DFT results

According to PBEsol ΔSCF on r2SCAN+rVV10 geometries, an S atom (bonded to 2 H, and to Ru of the surface) of intact adsorbed H2S on (2×2)-O_hcp/Ru(0001) at θ_O = 0.25 (at a coverage of 0.99/nm²) (remark: not checked against measurements) has a shift in S 2p3/2 core ionisation energy (binding energy plus adsorbate-free surface work function) relative to sulfur attached to 2 H in H2S gas of -1.20 eV.
At the PBEsol ΔSCF on r2SCAN+rVV10 geometries level, an S atom (in CH3O3S; bonded to 3 O and C) of the adsorbed product of the step OH* + MeSO3H → O3SMe* + H2O on hydroxylated bixbyite In2O3(111) surface with 3.4 bridging OH groups per nm² (at a coverage of 0.56/nm²) (remark: not checked against measurements; the product may have lower forms) shows a ΔEB(S 2p3/2) relative to gas-phase MeSO3H (S bound to 3 O and C) of -1.66 eV.
According to PBEsol ΔSCF on r2SCAN+rVV10 geometries, an S atom (in F2S; bonded to 2 F, and to O of the surface) of reacted SF4 (split into F2OS (with O from the slab, with no bond to the surface), HF (with H from the slab, with no bond to the surface) and F (on Al)) on amorphous Al2O3 with 7.2 OH groups/nm² (at a coverage of 0.90/nm²) (remark: not checked against measurements; one small patch, and a learned potential made the glass; the surface is metastable, as it has a lower form; other products may be lower; less sure, as electrons probably drifted into a level that the hole pulls down) has a S 2p3/2 BE shift from S with 4 bonded F neighbors in SF4 vapor of -3.37 eV.
At the r2SCAN ΔSCF on r2SCAN+rVV10 geometries level, an S atom (bonded to O and Si of the surface) of reacted atomic S (turned into HOS (with OH from the slab, on Si)) on α-cristobalite SiO2(101) with 4.9 single silanols per nm² (coverage 0.61 per nm²) (remark: not checked against measurements; other products may be lower) shows a S 2p3/2 BE shift from S with 2 bonded H neighbors in H2S vapor of -0.65 eV, a S 2p3/2 CLS in the initial-state approximation, relative to S bonded to 2 H in an isolated H2S molecule of 0.94 eV and a final-state contribution to the S 2p3/2 core-level shift relative to S bonded to 2 H in gas-phase H2S of -1.59 eV.
According to r2SCAN ΔSCF on r2SCAN+rVV10 geometries, an S atom (bonded to 2 O, and to O of the surface) of intact adsorbed SO2 on Ir(111)-(2×2) with 0.25 ML of O in fcc sites (at a coverage of 0.98/nm²) (remark: not checked against measurements; a bond of the surface opens) has a shift in S 2p3/2 core ionisation energy (binding energy plus adsorbate-free surface work function) relative to sulfur attached to 2 O in SO2 gas of -3.42 eV, an initial-state S 2p3/2 CLS vs S bonded to 2 O in SO2(g), after adding Φ of the adsorbate-free surface of 0.18 eV and a core-hole screening part of ΔEB(S 2p3/2) relative to S coordinated by 2 O in SO2(g), with the adsorbate-free work function Φ added of -3.60 eV.
At the PBEsol ΔSCF on r2SCAN+rVV10 geometries level, an S atom (in C4H4S; bonded to C, and to 2 Rh of the surface) of reacted thiophene (rearranged) on bare Rh(111) (coverage 1.01 per nm²) (remark: not checked against measurements; other products may be lower) shows a core-level S 2p3/2 binding-energy shift (relative to S bonded to 2 C in gaseous thiophene, after adding the adsorbate-free surface's work function) of -2.10 eV.
According to HSE06 ΔSCF on r2SCAN+rVV10 geometries, an S atom (bonded to H and C, and to Ga of the surface) of intact adsorbed EtSH on bare GaAs(110) (coverage 0.74 per nm²) (remark: not checked against measurements) has a S 2p3/2 XPS chemical shift with respect to gaseous ethanethiol (S bonded to H and C) of -0.59 eV.
At the r2SCAN ΔSCF on r2SCAN+rVV10 geometries level, an S atom (in SH, which has no bond to the surface; bonded to H; accepting 5 H bonds from N) of reacted H2S (split into SH (with no bond to the surface) and H (on N)) on AlN(10-10) with 1 ML of NH2 on Al and 1 ML of H on N (1 ML = one per top-layer atom of that element) (at a coverage of 1.08/nm²) (remark: not checked against measurements; other products may be lower) shows a S 2p3/2 BE shift from S with 2 bonded H neighbors in H2S vapor of -5.42 eV, a S 2p3/2 CLS in the initial-state approximation, relative to S bonded to 2 H in an isolated H2S molecule of -3.10 eV and a final-state contribution to the S 2p3/2 core-level shift relative to S bonded to 2 H in gas-phase H2S of -2.32 eV.
According to r2SCAN ΔSCF on r2SCAN+rVV10 geometries, an S atom (bonded to 2 C, and to Ti of the surface) of intact adsorbed thiophene on bare C54-TiSi2(001) (coverage 0.64 per nm²) (remark: not checked against measurements; the thin slab distorts; the surface is metastable, as it has a lower form) has a core-level S 2p3/2 binding-energy shift (relative to S bonded to 2 C in gaseous thiophene, after adding the adsorbate-free surface's work function) of -2.77 eV, an initial-state part of the S 2p3/2 shift (relative to S bonded to 2 C in gaseous thiophene, after adding the adsorbate-free surface's work function) of 0.19 eV and a final-state (screening) part of the S 2p3/2 shift (relative to S bonded to 2 C in gaseous thiophene, after adding the adsorbate-free surface's work function) of -2.96 eV.
At the r2SCAN ΔSCF on r2SCAN+rVV10 geometries level, an S atom (in SH; bonded to H, and to Si of the surface) of reacted H2S (split into SH (on Si) and H (on Si)) on Si(100)-p(2×2) (clean, buckled dimers) (at a coverage of 0.85/nm²) (remark: not checked against measurements; other products may be lower) shows a S 2p3/2 BE shift from S with 2 bonded H neighbors in H2S vapor of -3.04 eV, a S 2p3/2 CLS in the initial-state approximation, relative to S bonded to 2 H in an isolated H2S molecule of -0.01 eV and a final-state contribution to the S 2p3/2 core-level shift relative to S bonded to 2 H in gas-phase H2S of -3.03 eV.
At the PBEsol ΔSCF on r2SCAN+rVV10 geometries level, an S atom (bonded to 4 Mo of the surface) of reacted H2S (split into S (on Mo) and 2 × H (on Mo)) on pristine molybdenum (110) substrate (at a coverage of 0.89/nm²) (remark: not checked against measurements; other products may be lower) shows a shift in S 2p3/2 core ionisation energy (binding energy plus adsorbate-free surface work function) relative to sulfur attached to 2 H in H2S gas of -3.65 eV.
At the r2SCAN ΔSCF on r2SCAN+rVV10 geometries level, an S atom (bonded to 2 C, and to Cu of the surface) of intact adsorbed thiophene on bare Cu(111) (coverage 1.14 per nm²) (remark: not checked against measurements) shows a core-level S 2p3/2 binding-energy shift (relative to S bonded to 2 C in gaseous thiophene, after adding the adsorbate-free surface's work function) of -0.74 eV, an initial-state part of the S 2p3/2 shift (relative to S bonded to 2 C in gaseous thiophene, after adding the adsorbate-free surface's work function) of 1.99 eV and a final-state (screening) part of the S 2p3/2 shift (relative to S bonded to 2 C in gaseous thiophene, after adding the adsorbate-free surface's work function) of -2.73 eV.
At the RPBE ΔSCF on r2SCAN+rVV10 geometries level, an S atom (in F3S; bonded to 3 F, and to Ni of the surface) of reacted SF6 (split into F3S (on Ni) and 3 × F (on Al)) on bare NiAl (110) substrate (at a coverage of 1.08/nm²) (remark: not checked against measurements; other products may be lower) shows a shift in S 2p3/2 core ionisation energy (binding energy plus adsorbate-free surface work function) relative to sulfur attached to 6 F in SF6 gas of -7.71 eV.
According to r2SCAN ΔSCF on r2SCAN+rVV10 geometries, an S atom (in CH3O2S; bonded to 2 O and C, and to Co of the surface) of reacted MeSO3H (split into CH3O2S (on Co) and OH (on Co)) on pristine cobalt (0001) substrate (at a coverage of 1.19/nm²) (remark: not checked against measurements; other products may be lower) has a core-level S 2p3/2 binding-energy shift (relative to S bonded to 3 O and C in gaseous MeSO3H, after adding the adsorbate-free surface's work function) of -3.72 eV, an initial-state part of the S 2p3/2 shift (relative to S bonded to 3 O and C in gaseous MeSO3H, after adding the adsorbate-free surface's work function) of -0.47 eV and a final-state (screening) part of the S 2p3/2 shift (relative to S bonded to 3 O and C in gaseous MeSO3H, after adding the adsorbate-free surface's work function) of -3.25 eV.
According to r2SCAN ΔSCF on r2SCAN+rVV10 geometries, an S atom (in C2H5S; bonded to C, and to 2 Ru of the surface) of reacted EtSH (split into C2H5S (on Ru) and H (on Ru)) on bare RuAl (110) substrate (at a coverage of 1.00/nm²) (remark: not checked against measurements; other products may be lower) has a core-level S 2p3/2 binding-energy shift (relative to S bonded to H and C in gaseous EtSH, after adding the adsorbate-free surface's work function) of -2.19 eV, an initial-state part of the S 2p3/2 shift (relative to S bonded to H and C in gaseous EtSH, after adding the adsorbate-free surface's work function) of 1.55 eV and a final-state (screening) part of the S 2p3/2 shift (relative to S bonded to H and C in gaseous EtSH, after adding the adsorbate-free surface's work function) of -3.74 eV.
At the r2SCAN ΔSCF on r2SCAN+rVV10 geometries level, an S atom (in CH3O3S, which has no bond to the surface; bonded to 3 O and C; accepting an H bond from O) of reacted MeSO3H (split into CH3O3S (with no bond to the surface) and H (on O)) on (111) surface of TiN with a full oxygen overlayer where the next nitrogen layer would lie and hydrogen on every third oxygen atom (at a coverage of 1.08/nm²) (remark: not checked against measurements; an idealized termination; other products may be lower; the hole is probably overscreened in this small cell) shows a core-level S 2p3/2 binding-energy shift (relative to S bonded to 3 O and C in gaseous MeSO3H, after adding the adsorbate-free surface's work function) of -2.85 eV and a final-state (screening) part of the S 2p3/2 shift (relative to S bonded to 3 O and C in gaseous MeSO3H, after adding the adsorbate-free surface's work function) of -1.55 eV.